First-principles data

According to PET-OMat-S+D3(BJ) (machine-learned potential), C₂₀H₁₈F₂N₂O₄ (space group P1̄) (under 1 GPa pressure) (remark: doubtful) has a lowest optical phonon frequency at Γ (imaginary shown as negative) of 47.00 cm^-1.
According to PBEsol, Sc2In3YN6 (space group P3m1) has a lowest optical phonon frequency at Γ (imaginary shown as negative) of 67.37 cm^-1, a mean electronic dielectric constant ε∞ of 9.524 and an orientationally averaged refractive index in the long-wavelength limit of 3.086.
At the rVV10 level, C20H20F6O4PS12 (space group P-1) (at 3 GPa) shows a lowest optical phonon frequency at Γ (imaginary shown as negative) of 44.19 cm^-1.
According to PBEsol, ZrRuCoAl (space group F-43m) has a lowest optical phonon frequency at Γ (imaginary shown as negative) of 218.4 cm^-1.
According to PET-OMat-S (machine-learned potential), Nb4Ga3 (space group I4/mmm) has a lowest optical phonon frequency at Γ (imaginary shown as negative) of 59.51 cm^-1.
At the PBEsol level, C1 O6 Si2 (space group C2) (+1.5% biaxial strain parallel to (001)) shows a lowest optical phonon frequency at Γ (imaginary shown as negative) of 124.8 cm^-1, a mean electronic dielectric constant ε∞ of 2.766 and an orientationally averaged refractive index in the long-wavelength limit of 1.663.
At the CHGNet 0.3.0 (machine-learned potential) level, Ti₂W₃O₁₂ (titanium tungsten oxide) (space group Pbcn) shows a lowest optical phonon frequency at Γ (imaginary shown as negative) of 16.41 cm^-1.
According to MACE-MPA-0 (machine-learned potential), Hg2 S1 Se2 Te1 Zn2 (space group Amm2) has a lowest optical phonon frequency at Γ (imaginary shown as negative) of 19.85 cm^-1.
At the PET-MAD-S 1.6 (machine-learned potential) level, Cd1 Hg3 S3 Se1 (space group Amm2) shows a lowest optical phonon frequency at Γ (imaginary shown as negative) of 17.23 cm^-1.
At the PBEsol level, Po1 Y1 (space group P6₃/mmc) shows a lowest optical phonon frequency at Γ (imaginary shown as negative) of 79.97 cm^-1.
At the PBEsol level, Li₃AuCl₄ (lithium gold chloride) (space group R3m) shows a lowest optical phonon frequency at Γ (imaginary shown as negative) of -64.50 cm^-1, a mean electronic dielectric constant ε∞ of 3.214 and an orientationally averaged refractive index in the long-wavelength limit of 1.793.
According to HSE06, W₂Ru₅Ni intermetallic (space group Amm2) has a lowest optical phonon frequency at Γ (imaginary shown as negative) of 101.7 cm^-1.
According to rVV10, Sb1 Sc1 Se1 Te2 (space group R3m) has a lowest optical phonon frequency at Γ (imaginary shown as negative) of 20.95 cm^-1.
At the MACE-MPA-0 (machine-learned potential) level, Hf₅RhCo₄ intermetallic (space group P4/mmm) shows a lowest optical phonon frequency at Γ (imaginary shown as negative) of 37.91 cm^-1.
According to PBEsol, InCuAl2O4 (space group P-6m2) (-0.75% uniaxial strain along [11-20]) has a lowest optical phonon frequency at Γ (imaginary shown as negative) of 58.23 cm^-1.
At the PBEsol level, Cu₈Sn₃ intermetallic (space group C2/m) shows a lowest optical phonon frequency at Γ (imaginary shown as negative) of 59.22 cm^-1.
At the PET-OMat-S (machine-learned potential) level, Co5Al2In (space group Cmmm) shows a lowest optical phonon frequency at Γ (imaginary shown as negative) of 114.8 cm^-1.
According to MACE-MPA-0 (machine-learned potential), VFe₂ intermetallic (space group Fd3̄m) has a lowest optical phonon frequency at Γ (imaginary shown as negative) of 81.96 cm^-1.
According to MACE-MPA-0 (machine-learned potential), Y₆FeAs₂ (yttrium iron arsenide) (space group P6̄2m) has a lowest optical phonon frequency at Γ (imaginary shown as negative) of 69.09 cm^-1.
According to Stillinger-Weber (force field), Hg4S2SeTe (space group I-42m) has a lowest optical phonon frequency at Γ (imaginary shown as negative) of 65.11 cm^-1.
At the r2SCAN+D3(BJ) level, C14H8N2 (space group P21) (at 1.5 GPa) (remark: doubtful: this method may have relaxed the cell to another structure than the given one) shows a lowest optical phonon frequency at Γ (imaginary shown as negative) of 38.28 cm^-1.
According to PET-OMat-S (machine-learned potential), CrFe2Ru (space group P4mm) (remark: not the ground state) has a lowest optical phonon frequency at Γ (imaginary shown as negative) of 153.0 cm^-1.
At the MACE-MPA-0 (machine-learned potential) level, cubic CsPbCl3 (space group Pm-3m) shows a lowest optical phonon frequency at Γ (imaginary shown as negative) of 18.33 cm^-1.
According to LDA, sudovikovite (PtSe₂) (+2.25% biaxial (0001) strain at constant perpendicular cell length) has a lowest optical phonon frequency at Γ (imaginary shown as negative) of 157.7 cm^-1.